| Compound | Symmetry | Case | Theory | Result |
|---|---|---|---|---|
| lanthanum aluminate | Pm$\bar{3}$m | at the lattice parameters of LaGaO$_3$ | DFT (r2SCAN) | average nearest-neighbour interatomic distance 2.102 Å; mean Al-site bond distance (CN = 6) 1.941 Å |
| LiNbFeSn | F$\bar{4}$3m | biaxially strained by -0.5% in the (001) plane | PET-OMat-S (machine-learned potential) | ΔE vs. the undeformed cell 0.584 meV/atom; mean in-plane stress (negative in compression) -1.290 GPa |